amorphous La2Si2O7, reaction Si-O + H2S → Si-SH + H-O of one molecule with one Si-O bond, at one 1.61 Å bond picked for a low transition state, with the attacked Si bonded to 4 O, and the leaving O to 1 Si and 2 La at angles of 99° and 109° to the bond, in the product | r²SCAN+rVV10 (remark: a learned potential made the glass; other bonds change too; the attacked bond doesn't fully break) | Bader charge on Si at the site of attack: 3.15 e | partial charge (Bader) on the leaving O: -1.50 e | Bader charge on the S atom of the molecule: -0.62 e | atoms-in-molecules (AIM) net charge of the transferred hydrogen: 0.68 e